{"compound": "amorphous gallium-zinc oxide (1:2 Ga:Zn)", "system": "Ga atom (neighbours O at 1.81, 1.84 and 1.94 Å; H at 1.58 Å; nearest metal Ga at 2.85 Å; 1.58 Å from the defect) at an O vacancy holding one H (charge -1; as H on metal; the missing O was bonded to 2 Ga and 1 Zn; nearest metals Zn at 1.8 Å, Ga at 1.9 Å, Ga at 2.1 Å, Zn at 2.7 Å and Ga at 3.4 Å)", "method": "LAK on r²SCAN geometries", "remark": "such values missed their lab check; a learned potential made the glass; metals trap two of the electrons, and in HSE06 such forms are almost never as stable as charge +1", "nuclear quadrupole coupling constant C_Q of ⁷¹Ga [MHz]": 27.2, "EFG tensor asymmetry": 0.46}
{"compound": "α-cristobalite SiO2(101) with 4.9 NH2 per nm²", "system": "etch step (*O)2SiF2 + HCl(g) → (*O)SiClF2 + *OH (HCl breaking the Si-O back bond; once the site has reacted with 1 HF), periodic slab with a lateral area of 1.63 nm²", "method": "r²SCAN+rVV10", "remark": "a proton is already shared or passed in the adsorbed state; the surface is metastable, as it has a lower form", "ZPE correction to E_a (adsorbed state → TS) [eV]": -0.02, "ZPE correction to the reactant adsorption energy [eV]": 0.09}
{"compound": "monoclinic HfO2(001) after fluorination, with 7.6 F atoms/nm² in bridge sites", "system": "C atom (bonded to 2 H and C) of intact adsorbed C2H4, surface coverage 0.95 nm⁻²", "method": "PBEsol ΔSCF on r²SCAN+rVV10 geometries", "remark": "its lab check passed, but had no case like this; one of several forms of this termination; the surface is metastable, as it has a lower form", "C 1s binding energy (referenced to the vacuum level of the adsorbate-free surface, calibrated to one measured line) [eV]": 290.70}
{"compound": "Cu diffusion along the coincidence interface of Ru(0001) with Ta-terminated WC-type TaN(0001)", "system": "matched at 16:13 surface cells, rotated by 13.9°, TaN strained by 2.2% and 2.2%", "method": "RPBE", "remark": "the same calculation in r2SCAN missed its lab check; an idealized interface; metastable, as the host can rebuild around the defect", "Cu–V pair migration energy along [2-1-10] (Ru sites) [eV]": 2.21, "Cu–V pair migration energy along [01-10] (Ru sites) [eV]": 2.21}
{"compound": "rhombohedral ZnInGaO4 (indium gallium zinc oxide)", "space_group": "R3m", "system": "As substitutional on Zn, ordered approximant, net defect charge +3 e, 1×10²⁶ defects/m³, e-ph scattering omitted", "method": "HSE06 (partly with r²SCAN force constants) + T-matrix and Boltzmann transport", "remark": "the same calculation in r2SCAN missed its lab check on dopants that give free carriers; the defect's scattering is probably a little low; the real, disordered material conducts heat much less well", "mean inverse phonon lifetime at 0.5 THz from defect-induced force-constant changes alone [ns⁻¹]": 0.10, "mean inverse phonon lifetime at 1 THz from defect-induced force-constant changes alone [ns⁻¹]": 2.4}
{"compound": "gas-phase reaction between Nb(N(CH3)2)5 and Al(CH3)3 that forms Nb(N(CH3)2)4(CH3) and Al(N(CH3)2)(CH3)2", "method": "PW6B95-D3(BJ)//ωB97X-D3(BJ)", "remark": "not checked against measurements", "ΔH_rxn at 298 K [kJ/mol]": -5.2}
{"compound": "cubic NbN (niobium mononitride)", "space_group": "Fm-3m", "system": "relaxed [100] tensile loading at a fixed hydrostatic pressure of 4 GPa, with the pressurized crystal as the stress and strain reference", "method": "DFT (r2SCAN)", "remark": "in r2SCAN the structure is unstable, or nearly so, even before it's strained", "tensile Cauchy stress σ at a strain of 15% [GPa]": 32.7, "tensile Cauchy stress σ at a strain of 17.5% [GPa]": 31.7}
{"compound": "aqueous hydrolysis of the silicon model compound Si(SiH3)F2-SiH3 at the Si-Si bond", "system": "1 further explicit water, in pure water, direct path with no adduct", "method": "ωB97M-V/C-PCM//B3LYP-D4", "remark": "this method missed its lab check; the change with temperature is unreliable", "decadic logarithm of the Eyring–Polanyi rate per bond in s⁻¹ at 80 °C in neat water": -6.1, "decadic logarithm of the Eyring–Polanyi rate per bond in s⁻¹ at 160 °C in neat water": -3.9}